chalcopyrite CdSiAs2 in I-42d by r²SCAN → C11 105 GPa, C12 49.5 GPa, C13 54.9 GPa, C33 88.6 GPa, C44 47.6 GPa, C66 43.5 GPa